Calculated properties

Task: estimate the DFT-r2SCAN result for an extra Co atom in amorphous sp²-bonded BN (charge -1, mean over cells' lowest sites) (remark: this method missed its lab check; the glass is a bond-switching model; the guest binds to a flaw of the glass in some cells).
Answer: separation of the cobalt atom from its closest neighbor 1.95 angstrom